First-principles data

[RPBE ΔSCF on r2SCAN+rVV10 geometries] bare, unpassivated (110) NiAl, F atom (in F5W; bonded to W, and to Al of the surface; F-W 2.07 Å, F-surface Al 1.87 Å; one of 2 alike) of reacted WF6 (split into F5W (on Al and Ni) and F (on Al)), adsorbed at a surface density of 1.08 × 10¹⁴ per cm² (remark: its lab check passed, but had no case like this; other products may be lower): core-level F 1s binding energy (from the Fermi level, calibrated to one measured line) = 685.25 eV
[PBEsol ΔSCF on r2SCAN geometries] baddeleyite (ZrO2), missing Zr atom, charge -4, atom: O with 2 Zr at 1.93 to 2.02 Å, 2.2 Å from the defect (remark: such values missed their lab check): core-level O 1s binding-energy shift (relative to the same site in the perfect crystal) = -1.44 eV, core-level O 1s binding-energy shift (relative to the mean over O's sites in the perfect crystal) = -1.66 eV